| Formula | Space group | System | Method | Remark | Result |
|---|---|---|---|---|---|
| one K atom on suspended single-layer 1H-MoSe2 with a vacancy cluster of one Mo plus its six nearest-neighbour Se atoms | - | at its adsorption site | r2SCAN+rVV10 | - | Q_B(K) 0.86 e; atomic moment of potassium by Hirshfeld analysis 0.00 Bohr magnetons; total spin moment M_tot 1 Bohr magnetons; closest K–Se distance 3.38 angstrom |
| single interstitial K atom in a-Cu50Ta50 | - | atom relaxed after insertion at the largest voids, unweighted mean over sites | r2SCAN | a learned potential made the glass | Bader charge of K at its equilibrium site 0.57 e; atomic volume of K at its relaxed site from Bader analysis 14.1 Å³; local magnetic moment of K in the relaxed position 0 Bohr magnetons; nearest-neighbor distance of K in the relaxed structure 2.61 angstrom |
| WSi2 | I4/mmm | K on Si's site | r2SCAN | - | net Bader charge of potassium 0.44 e; local magnetic moment on K 0 Bohr magnetons; relaxation volume 12.8 Å³; nearest K–W separation 2.47 angstrom; nearest K–Si separation 2.69 angstrom |
| RhSi | Pnma | K_Si | r2SCAN | - | net Bader charge of potassium 0.57 e; local magnetic moment on K 0 Bohr magnetons; relaxation volume 14.2 Å³; nearest K–Rh separation 2.53 angstrom; nearest K–Si separation 2.94 angstrom |